Calculated properties

Crystal  Symmetry  Functional  Result  experiment
MnNiAs  P4/nmm  PBE  density 7.69 g/cm3; cohesive energy per atom 4.12 eV per atom; Fermi-level density of states 0.63 per eV per atom  -
BaBe$_{2}$N$_{2}$  P4/mbm, #127  r2SCAN+rVV10  computed bandgap 0.70 eV  -
TlS  C2  r2SCAN+rVV10  net magnetization 0.00 μB per atom  -
Na15U2P3  R-3m  r2SCAN  average volume per atom 35.6 A^3/atom  -
NbF4  C2/m  r2SCAN+rVV10  net magnetization 0.00 μB per atom  -
Li$_{2}$ZrP$_{2}$  P$\bar{3}$m1, #164  PBE  formation energy from the elements -0.97 eV per atom  -
Eu$_{2}$InN  Cmcm, #63  the free ion's multiplets  free-ion μ$_{eff}$ of the f ion at room temperature 7.9 Bohr magnetons  -
Na2MnSnS4  I-4  HSE06  computed bandgap 2.92 eV  NaSn0.5Mn0.5S2 (alloy, trigonal, R-3m): band gap = 0.7 eV